Computed values

Compound	Symmetry	Theory	5p orbital population per Ba atom (occupied states)	Centroid of the occupied Ba 5p PDOS (E_F = 0) [eV]	5d orbital population per Pt atom (occupied states)	Centroid of the occupied Pt 5d PDOS (E_F = 0) [eV]	4s orbital population per Ga atom (occupied states)	Centroid of the occupied Ga 4s PDOS (E_F = 0) [eV]
Ba₂Pt₄Ga₃Ge	#115	r2SCAN	5.9	-13.19	9.1	-3.31	1.4	-6.44